When the (1 0 0) facet of MnGa3 [P42/mnm] (film 15.4 angstroms in thickness) is calculated with PBEsol, the avg. NN distance r_NN is 2.396 angstrom, the slab thickness d between the centres of the outermost atoms is 13.79 angstrom and the shortest interatomic contact is 2.240 angstrom.